First-principles data

When Mn3Fe8Si5 in Pm-3m, No. 221 is calculated with TM, the net moment is 0.56 μB per atom. We ran PBEsol on FeIr3 in Pm-3m, No. 221 and found that its density of states within about 0.4 eV of the Fermi level is 1.203 states/eV per atom and its spin polarisation near the Fermi level is 3.12 %. When Al substituting for As in PtPd5As in P4/mmm (1 in 4) is calculated with PBEsol+DMFT, the largest lasting moment of a d shell in the paramagnet is 0.049 μB and the largest instantaneous moment of a d shell is 0.743 μB. We ran vdW-DF on 9R Li(0001) (7.4 Å slab) and found that its work function is 2.77 eV. Measurements on Li (phase not stated) find a work function of 2.9 eV (polycrystal, flagged as not well substantiated, field emission). We ran r2SCAN on Hg incorporated on the Zn sublattice (HgZn) in Zr2Cu2Zn in P4/mbm, No. 127 (1 of 6 replaced) and found that its lattice constant a is 6.914 Å, its lattice constant c is 3.564 Å, its mean distance from the doped site to its 4 nearest neighbours is 2.758 Å and its change in volume per atom is 0.794 %. When LaOsGe3(100) in I4mm, No. 107 (13.2 Å slab) is calculated with HSE06 (remark: doubtful: it includes the strain energy of another functional's geometry), the surface energy is 1.30 J/m². When RbEuSe2 in R-3m, No. 166 is calculated with PBEsol, the volume is 31.2 Å³ per atom. We ran r2SCAN on Ca incorporated on the Ba sublattice (CaBa) (site 2 of 2) in Ba3ScZr2O9 in P-3m1, No. 164 (1 of 6 replaced) and found that its substitution energy is 0.75 eV.